Computed values

| Crystal | Symmetry | Method | Result |
|---|---|---|---|
| CrIr3 | Pmmn | r2SCAN meta-GGA | mean atomic volume 13.7 Å³/atom |
| C16H12N2O2 | P-1, triclinic | r²SCAN+rVV10 | stiffness coefficient c44 12.1 GPa; stiffness coefficient c55 12.6 GPa; stiffness coefficient c66 9.9 GPa; stiffness coefficient c14 1.0 GPa; stiffness coefficient c15 0.8 GPa; stiffness coefficient c16 2.2 GPa |